{"formula": "avogadrite (potassium tetrafluoroborate)", "sg": "Pnma", "experiment": "formation enthalpy -1887 kJ/mol, or -3.26 eV/atom (single crystal, 298 K, reaction calorimetry)", "xc": "vdW-DF3-opt2", "remark": "doubtful: it includes the strain energy of another functional's geometry", "enthalpy of formation [eV atom⁻¹]": -3.10}
{"formula": "Mg3Pd2Ag3", "sg": "P-62m", "xc": "DFT-LDA", "remark": "doubtful: it includes the strain energy of another functional's geometry", "enthalpy of formation [eV atom⁻¹]": -0.37}
{"formula": "HfZrMoZn", "sg": "P4mm", "xc": "WC", "remark": "doubtful: it includes the strain energy of another functional's geometry", "enthalpy of formation [eV atom⁻¹]": -0.19}
{"formula": "AcOH", "sg": "R-3m", "xc": "r²SCAN", "remark": "doubtful: it includes the strain energy of another functional's geometry", "enthalpy of formation [eV atom⁻¹]": -2.39}
{"formula": "Ru3CuAl6", "sg": "Amm2", "xc": "r²SCAN", "enthalpy of formation [eV atom⁻¹]": -0.61}
{"formula": "HfZrH4S4", "sg": "C2/m", "xc": "rev-vdW-DF2", "enthalpy of formation [eV atom⁻¹]": -1.02}
{"formula": "manganese disilicide (MnSi2)", "sg": "I4/mmm", "xc": "HSE", "remark": "doubtful: it includes the strain energy of another functional's geometry", "enthalpy of formation [eV atom⁻¹]": 0.15}
{"formula": "Ti2Cr2C3", "sg": "C2/m", "xc": "DFT-LDA", "remark": "doubtful: it includes the strain energy of another functional's geometry", "enthalpy of formation [eV atom⁻¹]": -0.59}